Calculated properties

Formula & Symmetry & Method & Mean electron effective mass [electron masses] \\
\hline
CuMgPtO4 & Imma & r2SCAN & 14.00 \\
orthorhombic Ag$_{2}$SnGeS$_{4}$ & #31 & r2SCAN & 0.76 \\
orthorhombic SO$_{2}$ClF & #29 & r2SCAN+rVV10 & 1.50 \\
monoclinic CrSbS$_{4}$ & #12 & r2SCAN+rVV10 & 1.70 \\
triclinic USeBr & #2 & r2SCAN+rVV10 & 1.80 \\
Rb2NpNbO6 & Fm-3m & r2SCAN & 4.20 \\
orthorhombic RbTlMgF$_{6}$ & #74 & r2SCAN & 0.92 \\
RbK(BF4)2 & R-3m & r2SCAN & 0.60 \\
Rb2SCl4 & I4/mmm & r2SCAN+rVV10 & 0.94 \\
rhombohedral AgHg$_{3}$SbO$_{6}$ & #167 & r2SCAN & 0.70 \\
triclinic MgH$_{10}$As$_{4}$O$_{16}$ & #2 & r2SCAN+rVV10 & 0.51 \\
orthorhombic Na$_{2}$MgTeS$_{4}$ & #74 & r2SCAN & 0.31 \\
orthorhombic BaSrCa$_{2}$S$_{4}$ & #74 & r2SCAN+rVV10 & 0.48 \\
In2NpBr8 & C2/m & r2SCAN+rVV10 & 16.00 \\
orthorhombic PuCl$_{2}$F$_{2}$ & #65 & r2SCAN+rVV10 & 15.00 \\
monoclinic NaGeVS$_{3}$ & #11 & r2SCAN+rVV10 & 4.10 \\
rhombohedral Rb$_{4}$HgAs$_{2}$ & #166 & r2SCAN+rVV10 & 0.28 \\
LaO(OH) & P21/m & r2SCAN & 0.59 \\
triclinic TlAgHg$_{2}$Cl$_{8}$ & #2 & r2SCAN+rVV10 & 0.90 \\
orthorhombic Cs$_{2}$MgTe$_{2}$ & #72 & r2SCAN+rVV10 & 0.26 \\
trigonal Cs$_{3}$As$_{5}$O$_{9}$ & #157 & r2SCAN & 0.64 \\
NaAgPdCl6 & P42nm & r2SCAN & 0.91 \\
tetragonal Hf$_{3}$Ni$_{4}$Sb$_{4}$ & #121 & r2SCAN & 0.78 \\
BaPaNbO6 & P-31c & r2SCAN & 7.90 \\
triclinic C$_{10}$H$_{6}$N$_{2}$O$_{4}$ & #2 & r2SCAN+rVV10 & 10.00 \\
triclinic (VO)$_{3}$(AsO$_{4}$)$_{2}$·2H$_{2}$O & #2 & r2SCAN+U & 3.10 \\
cubic Cs$_{2}$KCrCl$_{6}$ & #225 & r2SCAN+U+rVV10 & 9.50 \\
monoclinic KTlBe$_{2}$F$_{8}$ & #12 & r2SCAN & 1.60 \\
monoclinic KLuBeF$_{6}$ & #11 & r2SCAN & 0.61 \\
tetragonal CaCd$_{2}$F$_{6}$ & #136 & r2SCAN & 0.54 \\
SrHoCuS3 & Cmcm & r2SCAN & 0.62 \\
cubic FrAu & #221 & r2SCAN & 0.22 \\